{"formula": "tetragonal Ti4PdZn", "sg": "#123", "xc": "HSE06", "computed bandgap [eV]": 0.00}
{"formula": "rhombohedral Ta5Nb2Co6", "sg": "#166", "xc": "PBEsol", "remark": "without LO-TO splitting", "highest Γ-point phonon frequency [1/cm]": 318}
{"formula": "monoclinic Zr4Ir3Co", "sg": "#6", "xc": "r2SCAN", "unit-cell edge length a [Å]": 5.329, "unit-cell parameter b [Å]": 4.400, "cell parameter along the c axis [Å]": 6.088, "volumetric mass density [g/cm^3]": 11.64, "mean nearest-neighbour (NN) spacing [Å]": 2.624, "Ir–neighbour distance averaged over the 11 closest atoms [Å]": 2.878}
{"formula": "(100) orthorhombic Ga2BN3 surface", "sg": "#44", "case": "d_slab = 4.4 Å", "xc": "PBEsol", "conduction band minimum below the vacuum level [eV]": 4.27}
{"formula": "orthorhombic Rb2PbTe2", "sg": "#72", "case": "neutral point defect V_Te, 30 atoms per supercell, pure elements as reference", "xc": "PBEsol", "formation energy [eV]": 1.92}
{"formula": "(10-10) hexagonal Hf6CuTe2 surface", "sg": "#189", "case": "d_slab = 19.5 Å", "xc": "r2SCAN", "electron work function [eV]": 3.74}
{"formula": "orthorhombic Rb3InI4", "sg": "#65", "case": "point defect Tl_Rb (site 1 of 2), 1 of 12 replaced", "xc": "HSE06", "unit-cell edge length a [Å]": 10.36, "unit-cell parameter b [Å]": 14.64, "cell parameter along the c axis [Å]": 5.182, "average nearest-neighbor distance at the 6-coordinate dopant site [Å]": 3.649, "lattice volume change on a per-atom basis [%]": -0.970}
{"formula": "(100) tetragonal CdSn4Te5 surface", "sg": "#79", "case": "d_slab = 9.8 Å", "xc": "PBEsol", "valence band maximum below the vacuum level [eV]": 4.19}
{"formula": "tetragonal ZrNbGe2Sb2", "sg": "#99", "case": "neutral point defect Zr_Ge, supercell size: 24 atoms", "xc": "HSE06", "DOS near EF (about ±0.4 eV) [states/eV per atom]": 0.295}
{"formula": "triclinic CsH2N", "sg": "#1", "case": "point defect C_N, 1 of 8 replaced", "xc": "TASK", "cell spin magnetic moment [μ_B]": 0.998, "highest spin moment of any atom [μ_B]": 0.452}
{"formula": "(101) tetragonal Ba3Ti2O6 surface", "sg": "#139", "case": "d_slab = 7.8 Å", "xc": "r2SCAN", "DOS near EF (about ±0.2 eV) [states/eV per atom]": 0.716}
{"formula": "Ti3Nb3GeSi2", "case": "(10-10) slab, film thickness ~12 Å, plane indexed on the ordered lattice, Sn replacing the outermost Si atoms", "xc": "r2SCAN", "electron work function [eV]": 4.37}
{"formula": "(110) tetragonal FeCo2Ni surface", "sg": "#99", "case": "d_slab = 7.0 Å", "xc": "HISS", "computed bandgap [eV]": 0.00}
{"formula": "chalcopyrite CdGeP2", "case": "point defect Si_P, 1 of 16 replaced", "xc": "PET-OMat-S (machine-learned potential)", "substitution energy [eV]": 1.11}
{"formula": "hexagonal SrIrO3", "sg": "#186", "xc": "PBEsol", "volume [Å³ per atom]": 13.7}
{"formula": "Be3Nb", "sg": "R-3m", "case": "W substituting for Nb (16-fold site), 1 in 12", "xc": "LAK", "remark": "doubtful: it includes the strain energy of another functional's geometry", "substitution energy [eV]": -0.09}
{"formula": "ZrSHBr", "case": "neutral point defect V_Br in a sheet, 48 atoms per supercell, pure elements as reference", "xc": "r2SCAN", "formation energy [eV]": 3.15}
{"formula": "tetragonal Y2Sc2Ge2N", "sg": "#139", "xc": "PBEsol", "formation energy [eV/atom]": -1.28}
{"formula": "tetragonal NbV2Mo", "sg": "#123", "xc": "PBEsol", "volume [Å³ per atom]": 14.6}
{"formula": "tetragonal Hf2NbGe2", "sg": "#127", "xc": "PET-OMat-S (machine-learned potential)", "volume [Å³ per atom]": 18.2}
{"formula": "tetragonal BaIr4Ge6", "sg": "#121", "case": "neutral point defect V_Ir, supercell size: 33 atoms", "xc": "r2SCAN+SOC", "DOS near EF (about ±0.4 eV) [states/eV per atom]": 0.287}
{"formula": "MoZnInF6", "sg": "P312", "case": "(11-20) surface, 5.5 Å film", "xc": "r2SCAN", "magnetic moment [μB per atom]": 0.33}
{"formula": "trigonal VMo2CrN4", "sg": "#156", "xc": "vdW-DF2", "DOS near EF (about ±0.4 eV) [states/eV per atom]": 0.430}
{"formula": "orthorhombic MnAlSi", "sg": "#62", "case": "neutral point defect Si_Mn, supercell size: 24 atoms", "xc": "revTPSS", "remark": "doubtful: the moment doesn't fit the electron count, so bands are partly filled on this k-mesh", "cell spin magnetic moment [μ_B]": 2.5, "highest spin moment of any atom [μ_B]": 0.864}
{"formula": "orthorhombic HfZrZn4", "sg": "#71", "xc": "PET-OMAD-S (machine-learned potential)", "incompressibility [GPa]": 106}
{"formula": "(001) cubic LaIrGe surface", "sg": "#198", "case": "d_slab = 12.9 Å", "xc": "LDA", "electron work function [eV]": 3.68}
{"formula": "(11-20) trigonal SnHgS2 surface", "sg": "#164", "case": "d_slab = 9.1 Å", "xc": "r2SCAN", "conduction band minimum below the vacuum level [eV]": 4.67}
{"formula": "orthorhombic Sc3GaN4", "sg": "#65", "case": "neutral point defect Sc_Ga, supercell size: 32 atoms", "xc": "r2SCAN", "average outward relaxation of the first-neighbor shell around the defect [Å]": 0.024, "max. displacement of host atoms [Å]": 0.046}
{"formula": "Sr2Rh4ZnSn3", "sg": "P-4m2", "case": "neutral Sn vacancy (4-fold site), 30-atom cell, from the pure elements", "xc": "WC", "remark": "doubtful: it includes the strain energy of another functional's geometry", "formation energy [eV]": 2.78}
{"formula": "tetragonal MnFe2Ni3", "sg": "#123", "xc": "r2SCAN", "magnetic moment [μB per atom]": 1.81}
{"formula": "monoclinic Cu2ZnSiSTe3", "sg": "#8", "case": "point defect Hg_Zn, 1 of 4 replaced", "xc": "r2SCAN", "unit-cell edge length a [Å]": 8.218, "unit-cell parameter b [Å]": 8.304, "cell parameter along the c axis [Å]": 7.017, "average nearest-neighbor distance at the 4-coordinate dopant site [Å]": 2.762, "lattice volume change on a per-atom basis [%]": 1.531}
{"formula": "(100) monoclinic TiMo8 surface", "sg": "#12", "case": "d_slab = 18.0 Å", "xc": "PBEsol", "surface energy per unit area [J m⁻²]": 3.39}